DFT results

Within r2SCAN+rVV10, (cyclopentadienyl)trimethoxohafnium adsorbed on a full inhibitor layer of acetylacetone (enol) (bound by Hacac → C5H7O2* + ½ H2; 2.7 per nm²) on bare W(110) surface (1.48 nm² cell) is found to have a minimum interatomic distance between Hf of the adsorbed molecule and H of the inhibitor layer of 2.91 Å, a precursor Hf height relative to the top of the undisturbed layer (highest heavy atom) of 3.4 Å and a Bader charge of the adsorbate of 0.00 e.
Within r2SCAN+rVV10, tetrakis(tert-butoxo)hafnium adsorbed on a full inhibitor layer of butylphosphonic acid (bound by BuPO3H2 + OH* → PC4H10O3* + H2O; 3.3 per nm²) on amorphous HfO2 with 6.7 OH per nm² (1.19 nm² cell) (remark: crowded by its periodic images; one patch of a glass that a learned potential made) is found to have a minimum interatomic distance between Hf of the adsorbed molecule and H of the inhibitor layer of 3.31 Å, a precursor Hf height relative to the top of the undisturbed layer (highest heavy atom) of 2.8 Å and a Bader charge of the adsorbate of 0.02 e.